Calculated properties

Compound; Symmetry; Case; Theory; Remark; Result
Ti3Al0.5Ge0.5C2; P63/mmc; random alloy; r2SCAN; -; "heat of mixing -5.9 meV atom⁻¹; interaction parameter of mixing Ω_mix -0.142 eV per shared site; D_calc 4.84 g/cm^3; relative volume of mixing ΔV_mix/V_Vegard -0.2 %"
Al2InAs3; No. 9; arsenic-on-indium antisite defect (AsIn); r2SCAN+rVV10 with HSE06 band edges; -; "double acceptor level (-1/-2) above E_v 2.04 eV; double acceptor level (-1/-2) below E_c 0.00 eV"
ZrY4N5(100) surface; No. 87; terminated by a half layer of YN over Y; r2SCAN; -; workfunction 1.59 eV
TiPbO3; No. 15; chlorine replacing oxygen (ClO), 8f (0.14, 0.22, 0.85); r2SCAN with HSE06 band edges; -; "number of unpaired electrons (q = +1) 0.00; number of unpaired electrons (q = 0) 1; number of unpaired electrons (q = -1) 0.00"
AlICl6; P21; interstitial Cl; r2SCAN+rVV10 with HSE06 band edges; From another starting structure this defect rearranged the whole cell, so a lower form exists, its energies are upper limits, and its levels may be wrong; "zero-phonon transition energy for electron capture by the q = 0 defect 1.92 eV; reorganization energy for electron capture by the q = 0 defect 1.24 eV; emission maximum assuming radiative electron capture by a center of charge 0 0.69 eV; PL FWHM (300 K, electron capture, initial charge 0) 0.61 eV"
AgMg2InSe4; Cm; Se vacancy, site 2a at 0.41 0 0.78; DD-RSH-CAM; further charges may be stable; "transition level (+2/0) above E_v 0.62 eV; transition level (+2/0) below E_c 1.17 eV"
MoZnTeO6; No. 18; molybdenum-on-tellurium antisite defect (MoTe); r2SCAN+rVV10 with HSE06 band edges; further charges may be stable; "E_ZPL (hole capture, initial charge +1) 2.10 eV; reorganization energy for hole capture by the q = +1 defect 0.88 eV; mean phonon energy ħω for hole capture at q = +1 74 meV; lower limit on the Huang–Rhys factor for hole capture by a center of charge +1 12.0; classical barrier for nonradiative hole capture in charge state +1 0.42 eV; luminescence band maximum for radiative capture of a hole by the defect with charge +1 1.22 eV"
Al4InSb5; No. 44; oxygen replacing antimony (OSb), 2b site (0, 0.5, 0.22), under growth conditions most favorable to the defect; r2SCAN+rVV10 with HSE06 band edges; -; defect formation energy E^f for a mid-gap Fermi level 2.29 eV
TiC2O6(001) surface; No. 14; terminated by a half layer of O over C, from the bulk band edges; r2SCAN; -; electron affinity (EA) 5.52 eV
CuBaSF(102) surface; No. 129; terminated by CuF over Ba; r2SCAN; -; "Δz of surface Cu (positive away from the slab center) -0.53 angstrom; Δz of surface F (positive away from the slab center) 0.14 angstrom"
GaI3O9; No. 173; magnesium replacing gallium (MgGa), assuming phase equilibrium with the bulk decomposition products; r2SCAN with HSE06 band edges; -; "energy of formation for net charge +1 with the electron chemical potential at the VBM 0.93 eV; energy of formation for net charge 0 with the electron chemical potential at the VBM 1.36 eV; energy of formation for net charge -1 with the electron chemical potential at the VBM 2.69 eV"
CaIn2P2; P63/mmc; (10-11) surface, ending in half a plane of CaIn2 over In; r2SCAN; -; workfunction 3.29 eV